Simulation summary

Formula	Space group	System	Functional	Remark	Electronic DOS in a window of about ±0.4 eV centered on the Fermi energy [states/eV per atom]
Ag3Ti3S8	R-3m	neutral vacant sulfur site (next to 1 Ag and 3 Ti), 28-atom simulation cell	r2SCAN+D3(BJ)-ATM	doubtful: the average over energy may be far from the value at the Fermi level itself, and can even change the other way	0.447
Sr3SbO6	R-3	tantalum-for-strontium substitution (site 1 of 2), 1-in-12 replacement	r²SCAN	-	0.436